Computed values

Task: estimate the r²SCAN result for interstitial hydrogen adjacent to carbon on the silicon site in α-quartz silicon(IV) oxide in P3$_2$21 (net spin 1 μB at charge 0 and 0 μB at charge -1, in a metastable form at charge -1) (remark: it has rearranged away from the named sites; one charge is never the lowest (negative U); this method missed its lab check).
Answer: ε(0/-) − E$_v$ 5.25 eV and E$_c$ − ε(0/-) 1.36 eV

Task: estimate the r²SCAN result for rhenium on the tin site in rutile tin(IV) oxide (in its lowest form at each charge) (remark: not checked against measurements).
Answer: ε(2+/+) − E$_v$ 1.14 eV, dε(+2/+1)/dP, referenced to the VBM 4 meV/GPa and pressure coefficient of E$_C$ − ε(+2/+1) 49 meV/GPa